Simulation summary

AlGeTe₃(10-11) surface (P-31m), terminated by Te over Al; r²SCAN+rVV10; specific surface energy 0.3 J m-2